Computed values

rev-vdW-DF2//r2SCAN+rVV10 predicts that an inhibitor layer of butyltrihydroxysilane (bound by Si(nBu)(OH)3 → SiC4H11O3* + ½ H2) on bare W(110) (1.48 nm² cell) (remark: r2SCAN+rVV10 missed its lab check on layers' densities and losses; its electronic state is in doubt) has a saturation coverage, until sites run out or further molecules gain over 1.6 eV less than the first of 5.4 molecules per nm².

r2SCAN+rVV10 gives an inhibitor layer of butylphosphonic acid (bound by BuPO3H2 → PC4H10O3* + ½ H2) on bare Mo(110) surface (1.54 nm² cell) (remark: this method missed its lab check on layers' densities and losses) a saturation coverage, until sites run out or further molecules gain over 2.0 eV less than the first of 5.9 molecules per nm².

rev-vdW-DF2//r2SCAN+rVV10 gives an inhibitor layer of methanesulfonic acid (bound by MeSO3H + OH* → CH3SO3* + H2O) on amorphous HfO2 with 6.7 OH per nm² (1.19 nm² cell) (remark: r2SCAN+rVV10 missed its lab check on layers' densities and losses; one patch of a glass that a learned potential made) a saturation coverage, until sites run out or further molecules gain over 1.2 eV less than the first of 4.2 molecules per nm².

rev-vdW-DF2//r2SCAN+rVV10 gives an inhibitor layer of methanesulfonic acid (bound by MeSO3H → CH3SO3* + ½ H2) on bare Ru(0001) (1.57 nm² cell) (remark: r2SCAN+rVV10 missed its lab check on layers' densities and losses) a saturation coverage, until sites run out or further molecules gain over 1.4 eV less than the first of 5.7 molecules per nm².